DFT results

Calculations on a vacancy on the Zn sublattice next to a Mg-for-Zn substitution in wurtzite zinc monoxide (charge +1, spin 3/2, about Cs symmetry, nucleus: Zn with 4 O at 1.94 to 2.00 Å, 2.0 Å from the atom with the most spin, mean of 2 alike, the higher in isotropic coupling's size of 2 such) with DD-PBE0 on HSE06 geometries yield an eQV_zz/h (⁶⁷Zn) of 16.6 MHz and a Voronoi spin population of the atom of 0.006 electrons.

With scalar-relativistic LDA, we obtain for an isolated system of one neutral ruthenium atom and one neutral indium atom (lowest state found, referenced to the free atoms) (remark: not checked against measurements) a potential energy of interaction with the atoms 0.35 Å apart of 8438.7 eV, a potential energy of interaction with the atoms 0.4 Å apart of 5786.3 eV, a potential energy of interaction with the atoms 0.45 Å apart of 4146.6 eV, a potential energy of interaction with the atoms 0.5 Å apart of 3073.1 eV, a potential energy of interaction with the atoms 0.6 Å apart of 1754.5 eV and a potential energy of interaction with the atoms 0.7 Å apart of 1005.3 eV.

Calculations on As on Ga's site in zinc-blende GaAs (F-43m) (net spin 1 μB at charge +1 and 0 μB at charge 0) with DD-r2SCAN (remark: this level is far from its measurements; such values missed their lab check) yield a photoluminescence linewidth at 0 K for recombination of a conduction-band electron with the defect in charge state +1 of 0.12 eV and a PL band width W(0 K) for hole capture by the 0 state of 0.11 eV.

Calculations on the gas-phase ion-pair formation e⁻ + MgCpBr → MgBr⁺ + Cp⁻ + e⁻ with B2GP-PLYP-D3(BJ)//ωB97X-D3(BJ) (remark: not checked against measurements) yield a thermochemical threshold Eth(0 K) of 9.39 eV.

Calculations on a free-standing rock-salt (Fm-3m) MgO(100) slab with 9 cation layers (pristine surface) with one-shot HSE06 on r2SCAN+rVV10 orbitals and geometries (remark: this method missed its lab check; the k-mesh can miss a band edge) yield an ionisation energy from the bulk band edge (mean of both faces) of 6.25 eV.

With PBE0-D3(BJ), we obtain for the gas-phase reaction MgCpI → MgCp + I (remark: not checked against measurements) a bond dissociation enthalpy at 298 K of 336.2 kJ mol⁻¹ and an entropy of reaction at 298 K and 1 bar of 124 J/(mol K).

Calculations on an O atom (bonded to 4 Zn; 2.87 Å from the defect) at an O vacancy holding one H (charge -1; as H on metal; the missing O was bonded to 2 In and 2 Zn; nearest metals Zn at 1.9 Å, In at 2.0 Å, In at 2.5 Å, Zn at 2.8 Å and In at 3.5 Å) in a-InGaZnO4 obtained at a quenching rate of 270 K ps⁻¹ with r²SCAN (remark: not checked against measurements; a learned potential made the glass; metals trap two of the electrons, and in HSE06 such forms are almost never as stable as charge +1; includes a lasting rearrangement of the glass; without the cell's charged background, about 0.2 eV higher per unit of positive charge; with the core hole its sign may differ) yield an O 1s BE shift (initial state only) vs. mean O BE of the defect-free film of 0.43 eV and an initial-state contribution to the O 1s binding energy shift, referenced to the same atom with no defect present of 0.15 eV.

Calculations on Na-doped Zn0.67Mg0.33O in the planar-constrained layered hexagonal phase (4.17% cation substitution, compensating vacancies at 2.08% of O sites) (0 GPa, Zn30Mg16Na2O47 quasirandom supercell, single configuration) with r2SCAN+rVV10 (remark: the same calculation in HSE06 missed its lab check) yield a calculated electronic band gap (counting any defect levels) of 1.59 eV.

With HSE06 ΔSCF on r2SCAN geometries, we obtain for Si on Hf's site next to interstitial O in monoclinic HfO2 (P21/c) (charge 0, on the O site with 4 Hf at 2.14 to 2.25 Å, atom: O with 3 Hf at 2.03 to 2.07 Å and 1 O at 2.28 Å, 2.3 Å from the defect) (remark: such values missed their lab check) a ΔEB(O 1s) relative to the same site in the perfect lattice of -0.80 eV and an O 1s core-level binding energy shift relative to the average over O sites in the perfect crystal of -0.54 eV.

With r²SCAN, we obtain for an O atom (bonded to 2 In, 1 Ga and 1 Zn; 2.27 Å from the defect) at interstitial H (charge +1; as a hydroxyl; nearest metals In at 2.3 Å, In at 2.5 Å, In at 2.6 Å, Ga at 2.6 Å and In at 3.2 Å) in amorphous InGaZnO_x (In/Ga/Zn molar ratio 5/1/3) (remark: not checked against measurements; a learned potential made the glass; without the cell's charged background, about 0.2 eV higher per unit of positive charge; with the core hole its sign may differ) an O 1s BE shift (initial state only) vs. mean O BE of the defect-free film of 0.15 eV and an initial-state contribution to the O 1s binding energy shift, referenced to the same atom with no defect present of 0.13 eV.

With transition-state theory on ωB97M-V//r2SCAN+rVV10, we obtain for MoO2Cl2 adsorbed on a full inhibitor layer of (diethylamino)trimethylsilane (bound by SiMe3(NEt2) + H* → SiC3H9* + C4H11N; 2.8 per nm²) on amorphous SiO2 film surface with an areal OH density of 4.1/nm² (1.45 nm² surface unit cell, gas-phase pressure of 10 Pa) (remark: not checked against measurements; one patch of a glass that a learned potential made; the slab has a lower form; with estimated vibrations) a log10 of the equilibrium site occupancy (fraction of sites) by the intact molecule at 400 °C, neglecting reactions of -9.4.

Calculations on the gas-phase reaction BH2OC(CF3)(CHC(CF3)(O)) → BHOC(CF3)(CHC(CF3)(O)) + H with PBE0-D3(BJ) (remark: not checked against measurements) yield a reaction enthalpy at 298 K of 172.7 kJ mol⁻¹ and an entropy of reaction at 298 K and 1 bar of 105 J/(mol K).